First-principles data

Y5Ir4Ge10 (P4/mbm, #127) | DFT-r2SCAN | iridium electric field gradient (Vzz) -9.14 ×10²¹ V/m² | EFG asymmetry parameter η at the Ir site 0.81 | abs(CQ) for Ir 180 MHz | position of the highest-frequency peak in the iridium NQR spectrum 99.6 MHz
LaMgAuAl2 (Imm2, #44) | DFT-r2SCAN | gold electric field gradient (Vzz) 12.5 ×10²¹ V/m² | EFG asymmetry parameter η at the Au site 0.66 | abs(CQ) for Au 165 MHz | position of the highest-frequency peak in the gold NQR spectrum 88.4 MHz
VNiRh2 (R-3m, #166) | r2SCAN+SOC | anisotropy constant K -0.065 MJ/m³ | magnetic anisotropy energy (MAE) -0.012 meV per magnetic atom
rhombohedral LaGaO3 (R-3c), Ga on La's site, in the growth that favours it most | r2SCAN with HSE06 band edges | formation energy in the +1 charge state with the Fermi level at the valence band maximum 1.58 eV